Simulation summary

crystal; system; theory; remark; result
clean α-Al2O3(0001) surface; "C atom (bonded to 3 H and Si; one of 6 alike) of intact adsorbed SiMe3(NHSiMe3), surface coverage 0.73 nm⁻²"; HSE06 ΔSCF on r2SCAN+rVV10 geometries; its lab check passed, but had no case like this; C 1s XPS binding energy referred to the vacuum level of the surface before adsorption and calibrated to a single measured peak 289.28 eV
clean (100)-oriented MgO surface; "C atom (bonded to 3 H and N; one of 8 alike) of intact adsorbed Hf(NMe2)4, surface coverage 0.71 nm⁻²"; HSE06 ΔSCF on r2SCAN+rVV10 geometries; its lab check passed, but had no case like this; C 1s XPS binding energy referred to the vacuum level of the surface before adsorption and calibrated to a single measured peak 290.03 eV
hydroxylated α-cristobalite SiO2(101) (single silanols, 4.9 OH/nm²); "C atom (in C5H9N2, which has no bond to the surface; bonded to 3 H and N; one of 2 alike) of reacted 1,3-dimethylimidazol-2-ylidene (turned into C5H9N2 (with H from the slab, with no bond to the surface)), surface coverage 0.61 nm⁻²"; PBEsol ΔSCF on r2SCAN+rVV10 geometries; "its lab check passed, but had no case like this; other products may be lower"; C 1s XPS binding energy referred to the vacuum level of the surface before adsorption and calibrated to a single measured peak 292.35 eV
Rh(111) (clean surface); "C atom (bonded to H, 2 C and Hf; one of 5 alike) of intact adsorbed HfCp(NMe2)3, surface coverage 1.01 nm⁻²"; r2SCAN ΔSCF on r2SCAN+rVV10 geometries; "its lab check passed, but had no case like this; the hole is probably overscreened in this small cell; a charge-transfer final state, so the main line may lie higher"; C 1s binding energy (referenced to the Fermi level, calibrated to one measured line) 285.15 eV
gaseous tris(tert-butoxy)(hydroxy)silane (Si(OH)(OtBu)3); "C atom (bonded to 3 H and C; one of 9 alike), isolated-molecule calculation"; RPBE ΔSCF on r2SCAN+rVV10 geometries; -; "vacuum-referenced C 1s core-level binding energy calibrated against one experimental peak 290.13 eV; C 1s binding energy shift relative to C bonded to 4 H in gas-phase CH4 -0.71 eV"
β-Si3N4(0001) with 6.0 NH2 and 6.0 NH per nm²; "C atom (in C4H10Ga; bonded to 3 H and C; one of 2 alike) of the adsorbed product of the step N-H* + GaEt3 → N-GaEt2* + C2H6, coverage 0.67 per nm²"; r2SCAN ΔSCF on r2SCAN+rVV10 geometries; "its lab check passed, but had no case like this; the product may have lower forms"; C 1s XPS binding energy referred to the vacuum level of the surface before adsorption and calibrated to a single measured peak 288.65 eV
bare, unpassivated amorphous InGaZnO4; "C atom (bonded to 3 H and In; C-In 2.16 Å) of intact adsorbed (3-dimethylaminopropyl)dimethylindium, surface coverage 0.86 nm⁻²"; PBEsol ΔSCF on r2SCAN+rVV10 geometries; "its lab check passed, but had no case like this; one small patch, and a learned potential made the glass; partly dissociated, with a bond stretched by over 18%; at best metastable, as a reacted form is lower"; C 1s XPS binding energy referred to the vacuum level of the surface before adsorption and calibrated to a single measured peak 290.13 eV
O-covered Mo(110) (0.50 ML, threefold sites, 2×1); "C atom (in C2H5O; bonded to 3 H and C) of reacted Si(OEt)4 (split into C6H15O3Si (on Mo and O) and C2H5O (on Mo)), surface coverage 0.89 nm⁻²"; RPBE ΔSCF on r2SCAN+rVV10 geometries; "its lab check passed, but had no case like this; other products may be lower"; C 1s binding energy (referenced to the Fermi level, calibrated to one measured line) 285.00 eV